Calculated properties

## LaHfON glass (37.1 at.% La, 3.2 at.% Hf, 54.9 at.% O and 4.8 at.% N)
r2SCAN+rVV10 results
remark: a learned potential made the glass
minimum thermal conductivity κ_min at room temperature from the Cahill model: 0.67 W/(m K)
glass-limit thermal conductivity from Cahill's formula for T ≫ Θ_D: 0.71 W/(m K)
speed of sound (longitudinal): 4.29 km s⁻¹
transverse sound velocity: 2.14 km s⁻¹

## amorphous Ge11Se89
r2SCAN+rVV10 results
remark: a learned potential made the glass; its conductivities tend to be high
minimum thermal conductivity κ_min at room temperature from the Cahill model: 0.22 W/(m K)
glass-limit thermal conductivity from Cahill's formula for T ≫ Θ_D: 0.22 W/(m K)
speed of sound (longitudinal): 1.92 km s⁻¹
transverse sound velocity: 1.00 km s⁻¹

## amorphous Al40Ta37Zr18Si5 oxide
r2SCAN+rVV10 results
remark: a learned potential made the glass
minimum thermal conductivity κ_min at room temperature from the Cahill model: 0.99 W/(m K)
glass-limit thermal conductivity from Cahill's formula for T ≫ Θ_D: 1.1 W/(m K)
speed of sound (longitudinal): 5.17 km s⁻¹
transverse sound velocity: 2.81 km s⁻¹

## tantalum silicon hafnium oxide glass (Si/(Ta+Si+Hf) = 0.34, Hf/(Ta+Si+Hf) = 0.15)
r2SCAN+rVV10 results
remark: a learned potential made the glass
minimum thermal conductivity κ_min at room temperature from the Cahill model: 0.76 W/(m K)
glass-limit thermal conductivity from Cahill's formula for T ≫ Θ_D: 0.82 W/(m K)
speed of sound (longitudinal): 4.14 km s⁻¹
transverse sound velocity: 2.23 km s⁻¹

## Si0.696C0.217N0.087:H glass (8 at.% H, 2.580 g/cc)
r2SCAN+rVV10 results
remark: a learned potential made the glass
minimum thermal conductivity κ_min at room temperature from the Cahill model: 1.4 W/(m K)
glass-limit thermal conductivity from Cahill's formula for T ≫ Θ_D: 1.8 W/(m K)
speed of sound (longitudinal): 8.73 km s⁻¹
transverse sound velocity: 5.18 km s⁻¹

## amorphous In34Sn34Zn32 oxide
r2SCAN+rVV10 results
remark: a learned potential made the glass
minimum thermal conductivity κ_min at room temperature from the Cahill model: 0.93 W/(m K)
glass-limit thermal conductivity from Cahill's formula for T ≫ Θ_D: 1.0 W/(m K)
speed of sound (longitudinal): 5.03 km s⁻¹
transverse sound velocity: 2.55 km s⁻¹

## hafnium strontium oxide glass (Sr/(Hf+Sr) = 0.3)
r2SCAN+rVV10 results
remark: a learned potential made the glass
minimum thermal conductivity κ_min at room temperature from the Cahill model: 0.78 W/(m K)
glass-limit thermal conductivity from Cahill's formula for T ≫ Θ_D: 0.85 W/(m K)
speed of sound (longitudinal): 4.33 km s⁻¹
transverse sound velocity: 2.29 km s⁻¹

## silicon boron potassium oxide glass (B/(Si+B+K) = 0.3, K/(Si+B+K) = 0.2)
r2SCAN+rVV10 results
remark: a learned potential made the glass
minimum thermal conductivity κ_min at room temperature from the Cahill model: 0.83 W/(m K)
glass-limit thermal conductivity from Cahill's formula for T ≫ Θ_D: 0.91 W/(m K)
speed of sound (longitudinal): 4.47 km s⁻¹
transverse sound velocity: 2.65 km s⁻¹

## HfAlON glass (28.5 at.% Hf, 10 at.% Al, 40.6 at.% O and 20.9 at.% N)
r2SCAN+rVV10 results
remark: a learned potential made the glass
minimum thermal conductivity κ_min at room temperature from the Cahill model: 0.98 W/(m K)
glass-limit thermal conductivity from Cahill's formula for T ≫ Θ_D: 1.1 W/(m K)
speed of sound (longitudinal): 5.06 km s⁻¹
transverse sound velocity: 2.70 km s⁻¹

## zinc gallium tin oxide glass (Ga/(Zn+Ga+Sn) = 0.19, Sn/(Zn+Ga+Sn) = 0.12)
r2SCAN+rVV10 results
remark: a learned potential made the glass
minimum thermal conductivity κ_min at room temperature from the Cahill model: 0.97 W/(m K)
glass-limit thermal conductivity from Cahill's formula for T ≫ Θ_D: 1.1 W/(m K)
speed of sound (longitudinal): 5.22 km s⁻¹
transverse sound velocity: 2.57 km s⁻¹

## Ge–Te–Se glass (34 at.% Ge, 15 at.% Te and 51 at.% Se)
r2SCAN+rVV10 results
remark: a learned potential made the glass; its conductivities tend to be high
minimum thermal conductivity κ_min at room temperature from the Cahill model: 0.27 W/(m K)
glass-limit thermal conductivity from Cahill's formula for T ≫ Θ_D: 0.28 W/(m K)
speed of sound (longitudinal): 2.33 km s⁻¹
transverse sound velocity: 1.27 km s⁻¹

## ZrSiON glass (18.8 at.% Zr, 18 at.% Si, 42.3 at.% O and 20.9 at.% N)
r2SCAN+rVV10 results
remark: a learned potential made the glass
minimum thermal conductivity κ_min at room temperature from the Cahill model: 1.2 W/(m K)
glass-limit thermal conductivity from Cahill's formula for T ≫ Θ_D: 1.4 W/(m K)
speed of sound (longitudinal): 6.54 km s⁻¹
transverse sound velocity: 3.49 km s⁻¹

## SiCaON glass (35.3 at.% Si, 5.7 at.% Ca, 24.2 at.% O and 34.8 at.% N)
r2SCAN+rVV10 results
remark: a learned potential made the glass
minimum thermal conductivity κ_min at room temperature from the Cahill model: 1.4 W/(m K)
glass-limit thermal conductivity from Cahill's formula for T ≫ Θ_D: 1.8 W/(m K)
speed of sound (longitudinal): 8.13 km s⁻¹
transverse sound velocity: 4.62 km s⁻¹

## amorphous Sb22Te40Se38
r2SCAN+rVV10 results
remark: a learned potential made the glass; its conductivities tend to be high
minimum thermal conductivity κ_min at room temperature from the Cahill model: 0.25 W/(m K)
glass-limit thermal conductivity from Cahill's formula for T ≫ Θ_D: 0.25 W/(m K)
speed of sound (longitudinal): 2.21 km s⁻¹
transverse sound velocity: 1.19 km s⁻¹

## zinc indium tungsten oxide glass (In/(Zn+In+W) = 0.13, W/(Zn+In+W) = 0.13)
r2SCAN+rVV10 results
remark: a learned potential made the glass
minimum thermal conductivity κ_min at room temperature from the Cahill model: 0.87 W/(m K)
glass-limit thermal conductivity from Cahill's formula for T ≫ Θ_D: 0.96 W/(m K)
speed of sound (longitudinal): 4.75 km s⁻¹
transverse sound velocity: 2.31 km s⁻¹

## amorphous Sn58Al23In19 oxide
r2SCAN+rVV10 results
remark: a learned potential made the glass
minimum thermal conductivity κ_min at room temperature from the Cahill model: 1.0 W/(m K)
glass-limit thermal conductivity from Cahill's formula for T ≫ Θ_D: 1.2 W/(m K)
speed of sound (longitudinal): 5.66 km s⁻¹
transverse sound velocity: 2.94 km s⁻¹

## Ge–As–Te glass (41 at.% Ge, 20 at.% As and 39 at.% Te)
r2SCAN+rVV10 results
remark: a learned potential made the glass; its conductivities tend to be high
minimum thermal conductivity κ_min at room temperature from the Cahill model: 0.33 W/(m K)
glass-limit thermal conductivity from Cahill's formula for T ≫ Θ_D: 0.33 W/(m K)
speed of sound (longitudinal): 2.71 km s⁻¹
transverse sound velocity: 1.50 km s⁻¹

## LaAlON glass (25.5 at.% La, 16.3 at.% Al, 49.5 at.% O and 8.7 at.% N)
r2SCAN+rVV10 results
remark: a learned potential made the glass
minimum thermal conductivity κ_min at room temperature from the Cahill model: 0.83 W/(m K)
glass-limit thermal conductivity from Cahill's formula for T ≫ Θ_D: 0.92 W/(m K)
speed of sound (longitudinal): 5.03 km s⁻¹
transverse sound velocity: 2.58 km s⁻¹

## Ge–Te–Se–S glass (27 at.% Ge, 36 at.% Te, 27 at.% Se and 10 at.% S)
r2SCAN+rVV10 results
remark: a learned potential made the glass; its conductivities tend to be high
minimum thermal conductivity κ_min at room temperature from the Cahill model: 0.26 W/(m K)
glass-limit thermal conductivity from Cahill's formula for T ≫ Θ_D: 0.26 W/(m K)
speed of sound (longitudinal): 2.30 km s⁻¹
transverse sound velocity: 1.25 km s⁻¹

## (Hf0.65Zr0.35)O2 glass
r2SCAN+rVV10 results
remark: a learned potential made the glass
minimum thermal conductivity κ_min at room temperature from the Cahill model: 0.94 W/(m K)
glass-limit thermal conductivity from Cahill's formula for T ≫ Θ_D: 1.1 W/(m K)
speed of sound (longitudinal): 5.00 km s⁻¹
transverse sound velocity: 2.59 km s⁻¹

## Ge–Te–Se glass (33 at.% Ge, 40 at.% Te and 27 at.% Se)
r2SCAN+rVV10 results
remark: a learned potential made the glass; its conductivities tend to be high
minimum thermal conductivity κ_min at room temperature from the Cahill model: 0.26 W/(m K)
glass-limit thermal conductivity from Cahill's formula for T ≫ Θ_D: 0.26 W/(m K)
speed of sound (longitudinal): 2.27 km s⁻¹
transverse sound velocity: 1.23 km s⁻¹

## SiN glass (atomic ratio Si:N = 76:24, 2.615 g/cc)
r2SCAN+rVV10 results
remark: a learned potential made the glass
minimum thermal conductivity κ_min at room temperature from the Cahill model: 1.2 W/(m K)
glass-limit thermal conductivity from Cahill's formula for T ≫ Θ_D: 1.6 W/(m K)
speed of sound (longitudinal): 8.45 km s⁻¹
transverse sound velocity: 4.81 km s⁻¹

## Si–As–Te–Se glass (18 at.% Si, 19 at.% As, 18 at.% Te and 45 at.% Se)
r2SCAN+rVV10 results
remark: a learned potential made the glass; its conductivities tend to be high
minimum thermal conductivity κ_min at room temperature from the Cahill model: 0.25 W/(m K)
glass-limit thermal conductivity from Cahill's formula for T ≫ Θ_D: 0.26 W/(m K)
speed of sound (longitudinal): 2.21 km s⁻¹
transverse sound velocity: 1.21 km s⁻¹

## As–Te–Se glass (11 at.% As, 59 at.% Te and 30 at.% Se)
r2SCAN+rVV10 results
remark: a learned potential made the glass; its conductivities tend to be high
minimum thermal conductivity κ_min at room temperature from the Cahill model: 0.23 W/(m K)
glass-limit thermal conductivity from Cahill's formula for T ≫ Θ_D: 0.23 W/(m K)
speed of sound (longitudinal): 2.11 km s⁻¹
transverse sound velocity: 1.14 km s⁻¹

## zirconium aluminum hafnium oxide glass (Al/(Zr+Al+Hf) = 0.31, Hf/(Zr+Al+Hf) = 0.21)
r2SCAN+rVV10 results
remark: a learned potential made the glass
minimum thermal conductivity κ_min at room temperature from the Cahill model: 1.1 W/(m K)
glass-limit thermal conductivity from Cahill's formula for T ≫ Θ_D: 1.3 W/(m K)
speed of sound (longitudinal): 5.89 km s⁻¹
transverse sound velocity: 3.09 km s⁻¹

## Ge–Sb–Se glass (20 at.% Ge, 12 at.% Sb and 68 at.% Se)
r2SCAN+rVV10 results
remark: a learned potential made the glass; its conductivities tend to be high
minimum thermal conductivity κ_min at room temperature from the Cahill model: 0.25 W/(m K)
glass-limit thermal conductivity from Cahill's formula for T ≫ Θ_D: 0.25 W/(m K)
speed of sound (longitudinal): 2.16 km s⁻¹
transverse sound velocity: 1.17 km s⁻¹

## SiN glass (atomic ratio Si:N = 45:55, 2.714 g/cc)
r2SCAN+rVV10 results
remark: a learned potential made the glass
minimum thermal conductivity κ_min at room temperature from the Cahill model: 1.5 W/(m K)
glass-limit thermal conductivity from Cahill's formula for T ≫ Θ_D: 2.2 W/(m K)
speed of sound (longitudinal): 9.70 km s⁻¹
transverse sound velocity: 5.83 km s⁻¹

## silicon titanium aluminum oxide glass (Ti/(Si+Ti+Al) = 0.13, Al/(Si+Ti+Al) = 0.08)
r2SCAN+rVV10 results
remark: a learned potential made the glass
minimum thermal conductivity κ_min at room temperature from the Cahill model: 1.0 W/(m K)
glass-limit thermal conductivity from Cahill's formula for T ≫ Θ_D: 1.1 W/(m K)
speed of sound (longitudinal): 5.70 km s⁻¹
transverse sound velocity: 3.35 km s⁻¹

## zirconium aluminum oxide glass (Al/(Zr+Al) = 0.32)
r2SCAN+rVV10 results
remark: a learned potential made the glass
minimum thermal conductivity κ_min at room temperature from the Cahill model: 1.1 W/(m K)
glass-limit thermal conductivity from Cahill's formula for T ≫ Θ_D: 1.4 W/(m K)
speed of sound (longitudinal): 6.35 km s⁻¹
transverse sound velocity: 3.28 km s⁻¹

## silicon barium oxide glass (Ba/(Si+Ba) = 0.36)
r2SCAN+rVV10 results
remark: a learned potential made the glass
minimum thermal conductivity κ_min at room temperature from the Cahill model: 0.77 W/(m K)
glass-limit thermal conductivity from Cahill's formula for T ≫ Θ_D: 0.83 W/(m K)
speed of sound (longitudinal): 4.47 km s⁻¹
transverse sound velocity: 2.42 km s⁻¹

## silicon boron aluminum oxide glass (B/(Si+B+Al) = 0.14, Al/(Si+B+Al) = 0.12)
r2SCAN+rVV10 results
remark: a learned potential made the glass
minimum thermal conductivity κ_min at room temperature from the Cahill model: 1.0 W/(m K)
glass-limit thermal conductivity from Cahill's formula for T ≫ Θ_D: 1.2 W/(m K)
speed of sound (longitudinal): 5.79 km s⁻¹
transverse sound velocity: 3.43 km s⁻¹

## Sn–Ge–Te–Se glass (14 at.% Sn, 23 at.% Ge, 32 at.% Te and 31 at.% Se)
r2SCAN+rVV10 results
remark: a learned potential made the glass; its conductivities tend to be high
minimum thermal conductivity κ_min at room temperature from the Cahill model: 0.26 W/(m K)
glass-limit thermal conductivity from Cahill's formula for T ≫ Θ_D: 0.27 W/(m K)
speed of sound (longitudinal): 2.34 km s⁻¹
transverse sound velocity: 1.22 km s⁻¹